Simulation summary

r²SCAN predicts that orthorhombic CaAgBi in Pnnm has a mass per unit volume of 7.32 g cm⁻³, a decomposition energy (negative if stable) of 31 meV/atom and a density of states at the Fermi energy of 0.02 per eV per atom.